DFT results

formula & symmetry & system & theory & result \\
\hline
rhombohedral TiBaO₃ & R3m & - & r2SCAN with independent particles and HSE06's gap, at 589 nm & birefringence at 589 nm, if that lies below the direct gap 0.085; refractive index at 589 nm, if that lies below the direct gap 2.28 \\
3R-AlCuO₂ & - & - & r2SCAN with independent particles and HSE06's gap, at 589 nm & birefringence at 589 nm, if that lies below the direct gap 0.367; refractive index at 589 nm, if that lies below the direct gap 2.24 \\
wolframite-type MgMoO4 & P2/c & - & r2SCAN with independent particles and HSE06's gap, at 589 nm & birefringence at 589 nm, if that lies below the direct gap 0.183; refractive index at 589 nm, if that lies below the direct gap 2.32 \\
ZnNa₂S₂ & Ibam & - & r2SCAN+rVV10 with independent particles and HSE06's gap, at 589 nm & birefringence at 589 nm, if that lies below the direct gap 0.097; refractive index at 589 nm, if that lies below the direct gap 2.12 \\
AcTeBr & P2₁/c & - & r2SCAN with independent particles and HSE06's gap, at 589 nm & birefringence at 589 nm, if that lies below the direct gap 0.240; refractive index at 589 nm, if that lies below the direct gap 2.42 \\
RbTeO2F & P21/m & - & r2SCAN with independent particles and HSE06's gap, at 589 nm & birefringence at 589 nm, if that lies below the direct gap 0.169; refractive index at 589 nm, if that lies below the direct gap 1.73 \\
Si₂Cl₃F & Cm & - & r2SCAN+rVV10 with independent particles and HSE06's gap, at 589 nm & birefringence at 589 nm, if that lies below the direct gap 0.449; refractive index at 589 nm, if that lies below the direct gap 1.93 \\
SnHg₃F₆ & P1̄ & - & r2SCAN+rVV10 with independent particles and HSE06's gap, at 589 nm & birefringence at 589 nm, if that lies below the direct gap 1.219; refractive index at 589 nm, if that lies below the direct gap 2.37 \\
Nb₆Ba₃Si₄O₂₆ & P6̄2m & - & r2SCAN with independent particles and HSE06's gap, at 589 nm & birefringence at 589 nm, if that lies below the direct gap 0.142; refractive index at 589 nm, if that lies below the direct gap 2.07 \\
KBr2Cl & P2/m & gap: HSE06, wavelength: 589, thickness: 500 & r2SCAN+rVV10 with independent particles and HSE06's gap, at 589 nm & birefringence at 589 nm, if that lies below the direct gap 1.700 \\
KBrCl₄ & I4/mcm & - & r2SCAN+rVV10 with independent particles and HSE06's gap, at 589 nm & birefringence at 589 nm, if that lies below the direct gap 0.452; refractive index at 589 nm, if that lies below the direct gap 2.32 \\
RbBr₃ & Pnnm & - & r2SCAN with independent particles and HSE06's gap, at 589 nm & birefringence at 589 nm, if that lies below the direct gap 0.713; refractive index at 589 nm, if that lies below the direct gap 2.09 \\
BaTe₂O₆ & P312 & - & r2SCAN+rVV10 with independent particles and HSE06's gap, at 589 nm & birefringence at 589 nm, if that lies below the direct gap 0.150; refractive index at 589 nm, if that lies below the direct gap 2.13 \\
Sr₂Sb₂O₂S₃ & C2/c & - & r2SCAN+rVV10 with independent particles and HSE06's gap, at 589 nm & birefringence at 589 nm, if that lies below the direct gap 1.163; refractive index at 589 nm, if that lies below the direct gap 3.04 \\
RbBr₂Cl & Pnma & - & r2SCAN+rVV10 with independent particles and HSE06's gap, at 589 nm & birefringence at 589 nm, if that lies below the direct gap 0.834; refractive index at 589 nm, if that lies below the direct gap 2.14 \\
NbCa₃LiN₄ & P1̄ & - & r2SCAN with independent particles and HSE06's gap, at 589 nm & birefringence at 589 nm, if that lies below the direct gap 0.135; refractive index at 589 nm, if that lies below the direct gap 2.43 \\